We ran PET-MAD-S 1.6 (machine-learned potential) on Al₄N₃Sb in Pmm2 and found that its ΔH_f is -0.9 eV per atom.
We ran r2SCAN meta-GGA on the Ru-Co compound Ru₇Co in Fm3̄m and found that its ΔH_f is 0.2 eV per atom.